Computed values

## Ti₂Te₃ [No. 166]
r2SCAN+rVV10 results
remark: without LO-TO splitting
highest zone-center phonon frequency: 253 cm⁻¹

## Zr₆IrPd [No. 139]
r2SCAN+SOC results
volume: 20.5 Å³ per atom